Simulation summary

crystal; functional; remark; result
single Ti adatom at a close-packed step of fcc Co(100); r2SCAN+rVV10; this method missed its lab check on barriers; "upper-terrace diffusion barrier (hopping) 0.278 eV; activation energy for adatom hopping along the foot of the step 0.118 eV; Ea for step descent by hopping (initial state at the upper step edge) 0.721 eV; saddle-point energy for hopping down the step relative to the terrace-diffusion saddle point 0.483 eV"
one adsorbed silver atom at a step with a triangular microfacet (B type) on the (0001) surface of zirconium; RPBE; "the same calculation in r2SCAN+rVV10 missed its lab check on barriers; the program warned about an electronic state; the slab's magnetism may be an artefact"; "upper-terrace diffusion barrier (hopping) 0.056 eV; activation energy for adatom hopping along the foot of the step 0.282 eV; Ea for step descent by hopping (initial state at the upper step edge) 0.514 eV; saddle-point energy for hopping down the step relative to the terrace-diffusion saddle point 0.512 eV; interlayer diffusion barrier by the exchange (push-out) mechanism, from the upper step edge 0.497 eV; ΔEES for the exchange mechanism, ETS(descent) − ETS(terrace) 0.495 eV"
one adsorbed titanium atom at a step with a triangular microfacet (B type) on the (111) surface of iridium; r2SCAN+rVV10; "this method missed its lab check on barriers; the program warned about an electronic state"; "upper-terrace diffusion barrier (hopping) 0.398 eV; Ea for step descent by hopping (initial state at the upper step edge) 0.687 eV; saddle-point energy for hopping down the step relative to the terrace-diffusion saddle point 0.438 eV; interlayer diffusion barrier by the exchange (push-out) mechanism, from the upper step edge 0.726 eV; ΔEES for the exchange mechanism, ETS(descent) − ETS(terrace) 0.477 eV"
one adsorbed indium atom at a step with a triangular microfacet (B type) on the (111) surface of aluminum; r2SCAN+rVV10; this method missed its lab check on barriers; "upper-terrace diffusion barrier (hopping) 0.053 eV; activation energy for adatom hopping along the foot of the step 0.296 eV; Ea for step descent by hopping (initial state at the upper step edge) 0.145 eV; saddle-point energy for hopping down the step relative to the terrace-diffusion saddle point 0.144 eV; interlayer diffusion barrier by the exchange (push-out) mechanism, from the upper step edge 0.192 eV; ΔEES for the exchange mechanism, ETS(descent) − ETS(terrace) 0.191 eV"